DFT results

Zr3N4 in Pnma / r²SCAN / density 6.39 g/cm³ / cohesive energy 6.94 eV/atom [lab value: Zr3N4 (phase not stated): density 5.9 g/cm³]
hcp Zr / r²SCAN / density 6.45 g/cm³ / cohesive energy 5.68 eV/atom / states at Fermi level 0.764 per eV per atom [lab value: density 6.5 g/cm³ (α), cohesive energy 6.25 eV per atom (0 K)]
orthorhombic Al4 Cu2 Fe3 Zn1 in Pmmm / r²SCAN / density 6.29 g/cm³ / energy above competing phases 40 meV/atom / cohesive energy 3.95 eV/atom / states at Fermi level 0.40 per eV per atom
monoclinic Co2 F6 Li1 in C2 / r²SCAN+U / density 4.18 g/cm³